r2SCAN predicts that KSr2TaO5 (#71) has a computed Kane energy of the transition across the least direct gap of 0.00 eV.

r²SCAN+U gives Ti2VO5 (#15) (gap: HSE06, wavelength: 589, thickness: 30) a computed Kane energy of the transition across the least direct gap of 0.03 eV.

r2SCAN predicts that tetragonal lanthanum oxide fluoride has a computed Kane energy of the transition across the least direct gap of 0.00 eV.

r2SCAN predicts that La2Sn2O7 (lanthanum stannate) (#227) (gap: HSE06, wavelength: 589, thickness: 500) has a computed Kane energy of the transition across the least direct gap of 0.00 eV.

r2SCAN predicts that GeSe2 (germanium(IV) selenide) (#43) (gap: HSE06, wavelength: 589, thickness: 500) has a computed Kane energy of the transition across the least direct gap of 0.10 eV.

r2SCAN predicts that LaBN2 (#2) (gap: HSE06, wavelength: 589, thickness: 500) has a computed Kane energy of the transition across the least direct gap of 0.02 eV.

r²SCAN+rVV10 gives ZnMnIn4S8 (Cm) a computed Kane energy of the transition across the least direct gap of 0.00 eV.

r²SCAN+rVV10 gives Cu2GeTeSe2 (#36) (gap: G0W0, wavelength: 248, thickness: 500) a computed Kane energy of the transition across the least direct gap of 4.10 eV.

r²SCAN+rVV10 gives Ba2InSbSe5 (Cmc21) a computed Kane energy of the transition across the least direct gap of 1.00 eV.

r2SCAN gives α-bismuth trioxide a computed Kane energy of the transition across the least direct gap of 0.95 eV.

r2SCAN gives Ga2S5 (C2/m) a computed Kane energy of the transition across the least direct gap of 0.00 eV.

r²SCAN+U gives FeAlTiO5 (#36) (gap: HSE06, wavelength: 589, thickness: 500) a computed Kane energy of the transition across the least direct gap of 0.01 eV.

r2SCAN gives BaTi2O5 (Cmcm) (gap: HSE06, wavelength: 589, thickness: 500) a computed Kane energy of the transition across the least direct gap of 0.00 eV.

r2SCAN gives CdSc2S4 (Fd-3m) (gap: HSE06, wavelength: 589, thickness: 500) a computed Kane energy of the transition across the least direct gap of 1.08 eV.

r2SCAN predicts that CdZn2S3 (#9) has a computed Kane energy of the transition across the least direct gap of 9.89 eV.

r²SCAN+rVV10 gives Cs2Mg2Te3 (#12) a computed Kane energy of the transition across the least direct gap of 0.54 eV.

r2SCAN predicts that anticotunnite dirubidium sulfide has a computed Kane energy of the transition across the least direct gap of 0.00 eV.

r²SCAN+rVV10 gives Cu2CdGeSe3S (#8) a computed Kane energy of the transition across the least direct gap of 1.62 eV.

r2SCAN predicts that GaAl2Sb3 (#9) (gap: HSE06, wavelength: 1550, thickness: 500) has a computed Kane energy of the transition across the least direct gap of 0.00 eV.

r²SCAN+rVV10 predicts that Cu2ZnIn2S5 (#8) has a computed Kane energy of the transition across the least direct gap of 0.71 eV.

r2SCAN gives chalcopyrite LiGaTe2 (I-42d) (gap: HSE06, wavelength: 589, thickness: 500) a computed Kane energy of the transition across the least direct gap of 3.12 eV.

r²SCAN+U predicts that monoclinic CuMnO2 has a computed Kane energy of the transition across the least direct gap of 0.25 eV, a computed height of the onset of absorption above the band gap of 0.30 eV, a birefringence at 589 nm of 1.178 and a refractive index at 589 nm of 2.89.

r2SCAN gives CuHgInTe3 (#20) a computed Kane energy of the transition across the least direct gap of 6.51 eV.

r2SCAN predicts that NaLu2F7 (#166) has a computed Kane energy of the transition across the least direct gap of 0.69 eV and a computed height of the onset of absorption above the band gap of 0.34 eV.